First-principles data

## ordered Mg0.5Hg0.5Te [R3m]
a fit to the RPA's screening (on r2SCAN's bands) results
inverse range of the screening: 1.09 Å⁻¹

## Li2TiV2O6 [C2/m]
r2SCANh results
volume: 9.8 Å³ per atom

## BaIrIn6 [Immm], (001) surface
DFT-r2SCAN results
surface energy: 0.67 J/m²

## HfPd6Sn [Fm-3m]
DFT-r2SCAN results
volume: 15.9 Å³ per atom

## Ba6Sr2Ni(331) surface [Fm-3m]
DFT-r2SCAN results
work function: 2.37 eV

## ottemannite Sn2S3 [Pnma]
r2SCAN's bands fitted to HSE06's (with spin-orbit coupling) results
band gap of the bands used, in HSE06 with spin-orbit coupling: 1.05 eV

## L10 MnPd [P4/mmm]
DFT-r2SCAN results
density: 9.12 g/cm³
energy above competing phases: -79 meV/atom
cohesive energy: 4.21 eV/atom
states at Fermi level: 0.11 per eV per atom

## neodymium aluminum borate (NdAl3(BO3)4) [R32]
r2SCANh results
formation energy: -3.09 eV per atom

## ordered Hf0.75Ti0.25O2 [I-42m]
G₀W₀@r2SCAN results
calculated least direct gap by G0W0, before the exciton: 5.80 eV

## Nd5Co2O12 [C2/m]
DFT-r2SCAN results
width of the hyperbolic range of photon energy: 0.00 eV
chroma C*: 5
lightness L*: 52
redness a*: -1
yellowness b*: -5
share of sunlight that a flat surface absorbs: 79 %

## Sb8S3 [R-3m]
r2SCAN+rVV10 results
remark: only rough, in a semimetal
ratio of the second-greatest to the greatest of the three principal plasma energies: 1

## low-temperature tetragonal (LTT) Nd2NiO4(100) surface
DFT-r2SCAN results
surface energy: 1.19 J/m²

## Ba2Au3Si [Fmmm]
Eliashberg theory (on r2SCAN's linear response, with PBEsol's spin-orbit correction) results
Sommerfeld coefficient γ in r2SCAN, with any correction for spin-orbit coupling: 12.53 mJ/(mol K²)
superconducting temperature by anisotropic Eliashberg theory in r2SCAN, with any correction for spin-orbit coupling: 0.8 K
electron-phonon coupling λ: 0.50
superconducting temperature by isotropic Eliashberg theory: 0.7 K
London penetration depth without defects in r2SCAN, with any correction for spin-orbit coupling: 100 nm
coherence length without defects in r2SCAN, with any correction for spin-orbit coupling: 423 nm

## NiUSe3 [Pnma]
DFT-r2SCAN results
bulk modulus: 66 GPa

## LiB6C [Amm2]
DFT-r2SCAN results
magnetic moment: 0.00 μB per atom

## NbI2Br2 [Immm]
Boltzmann equation in r2SCAN+rVV10 results
share of the lattice thermal conductivity that is tunnelling between modes at 300 K by the Boltzmann equation in r2SCAN: 5.56 %
ratio of the best direction's lattice thermal conductivity to the worst's at 300 K by the Boltzmann equation in r2SCAN: 5.43
lattice thermal conductivity in its worst direction at 300 K by the Boltzmann equation in r2SCAN: 0.48 W/(m K)
mean width of the phonons, as a share of their frequency, at 300 K by the Boltzmann equation in r2SCAN: 2.15 %
mean lattice thermal conductivity at 300 K by the Boltzmann equation in r2SCAN: 1.25 W/(m K)